At the AMSET without the carriers' screening of phonons (r²SCAN's bands fitted to HSE06's, with spin-orbit coupling) level, MgZn4Te5 (I-4) (temperature: 600, bands: hse06, carriers: electrons, doping: 19) shows an AMSET thermopower at n = 10¹⁹ cm⁻³ and T = 600 K of -153 uV/K, a maximum n-type power factor at 600 K (AMSET) of 5.1 μW/(cm K²), a peak n-type thermoelectric power factor S²σ at 600 K along the most favorable axis, from AMSET of 5.1 μW/(cm K²), an AMSET peak σS² along the most favourable axis divided by σS² along the least favourable axis at equal n-type doping and 600 K of 1.0 and a zT_max (n-type, 600 K, assumed κ_lat) of 0.25. At the DFT-r2SCAN level, the (111) face of Zr3AlO (No. 221) shows an E_surf of 1.46 J m-2.